First-principles data

According to PBEsol, a Bi adatom on Ru(0001) (remark: the same calculation in r2SCAN+rVV10 missed its lab check on barriers) has a hopping diffusion barrier in the easiest direction of 0.109 eV.
At the PBEsol level, a single Co adatom on one layer of pseudomorphic Pt on Ir(111) (remark: not checked against measurements; the added element's arrangement is assumed) shows a hopping diffusion barrier in the easiest direction of 0.141 eV.
At the rev-vdW-DF2 level, an isolated Ni adatom on O-terminated TiN(111) (a full O monolayer in place of the next N layer) (remark: the same calculation in r2SCAN+rVV10 missed its lab check on barriers; an idealized termination) shows a hopping diffusion barrier in the easiest direction of 0.463 eV.
According to r2SCAN+rVV10, an isolated Co adatom on Ni(111) under 1.5% biaxial tensile strain (remark: not checked against measurements) has a hopping diffusion barrier in the easiest direction of 0.074 eV.
At the PBEsol level, a Bi adatom on Pd(100) (remark: the same calculation in r2SCAN+rVV10 missed its lab check on barriers) shows a hopping diffusion barrier in the easiest direction of 1.035 eV and a barrier for exchange with a surface atom of 1.204 eV.
At the RPBE level, an individual nickel atom adsorbed on the (111) surface of silver under an equibiaxial compressive strain of 3% (remark: not checked against measurements) shows a hopping diffusion barrier in the easiest direction of 0.034 eV.
At the rev-vdW-DF2 level, Au/ZrN(100) (single adatom, bare surface) (remark: the same calculation in r2SCAN+rVV10 missed its lab check on barriers; the program warned about an electronic state) shows a hopping diffusion barrier in the easiest direction of 0.068 eV.
According to r2SCAN+rVV10 in VASP, an individual nickel atom adsorbed on the (111) surface of aluminum under an equibiaxial compressive strain of 3% (remark: not checked against measurements) has a hopping diffusion barrier in the easiest direction of 0.034 eV.